thermal TiSi2 ALD on Si-terminated C49-TiSi2(021) (a < c < b) using TiI4/SiH4 cycles, doses: 10 Pa for 2 s then 100 Pa for 10 s, with 5 s purges
functional: a mean-field microkinetic model on rev-vdW-DF2 (worse than guessing on published processes)
remark: this model missed its lab check; some by-products' volatility is assumed; no growth of TiSi2; that may be false, as this functional puts deposition too far uphill; not yet steady
net growth per cycle (GPC) of Si at 100 °C: 0.00 atoms/nm²
net growth per cycle (GPC) of Ti at 100 °C: 0.00 atoms/nm²

TaSi<sub>2</sub> film grown by thermal ALD from sequential Ta(CH<sub>3</sub>)<sub>3</sub>Cl<sub>2</sub> and SiH<sub>3</sub>N(CH<sub>3</sub>)<sub>2</sub> exposures, in that order, on Si-terminated TaSi<sub>2</sub>(10-12), doses: 10 Pa for 2 s then 100 Pa for 10 s, with 5 s purges
functional: a mean-field microkinetic model on optB88-vdW//rev-vdW-DF2 (worse than guessing on published processes)
remark: this model missed its lab check; the model has no sink for the precursor's carbon, so any that stays limits growth; saturation is unsure, as dense layers rebuild the surface; no growth of TaSi2, with solid SiC favoured; that may be false, as this functional puts deposition too far uphill
net growth per cycle (GPC) of Si at 200 °C: 0.00 atoms/nm²
net growth per cycle (GPC) of Ta at 200 °C: 0.00 atoms/nm²
net growth per cycle (GPC) of Si at 300 °C: 0.00 atoms/nm²
net growth per cycle (GPC) of Ta at 300 °C: 0.00 atoms/nm²
net growth per cycle (GPC) of Si at 400 °C: 0.00 atoms/nm²
net growth per cycle (GPC) of Ta at 400 °C: 0.00 atoms/nm²

thermal ALD of WSi2 on Si-terminated tetragonal WSi2(112) from WO2Cl2, then Si3H8, doses: 10 Pa for 2 s then 100 Pa for 10 s, with 5 s purges
functional: a mean-field microkinetic model on r²SCAN+rVV10//rev-vdW-DF2 (worse than guessing on published processes)
remark: this model missed its lab check; some by-products' volatility is assumed; saturation is unsure, as dense layers rebuild the surface; no growth of WSi2, with solid SiO2 favoured; that may be false, as this functional puts deposition too far uphill
net growth per cycle (GPC) of Si at 100 °C: 0.00 atoms/nm²
net growth per cycle (GPC) of W at 100 °C: 0.00 atoms/nm²
net growth per cycle (GPC) of Si at 300 °C: 0.00 atoms/nm²
net growth per cycle (GPC) of W at 300 °C: 0.00 atoms/nm²
net growth per cycle (GPC) of Si at 400 °C: 0.00 atoms/nm²
net growth per cycle (GPC) of W at 400 °C: 0.00 atoms/nm²